HSE12 gives Nb4Al3 (P6/mmm) an electronic density of states near the Fermi level (within about 0.2 eV) of 0.437 states/eV per atom.
r2SCAN meta-GGA gives Al₃Cd₂ZnV (C2/m) an electronic density of states near the Fermi level (within about 0.2 eV) of 0.304 states/eV per atom.
PBEsol+SOC predicts that Cu₄RuNb (F-43m) has an electronic density of states near the Fermi level (within about 0.2 eV) of 0.614 states/eV per atom.
r2SCAN+SOC predicts that Ru₆MoCr (P-6m2) (+3% uniaxial strain along [11-20], other dimensions held) has an electronic density of states near the Fermi level (within about 0.2 eV) of 1.083 states/eV per atom.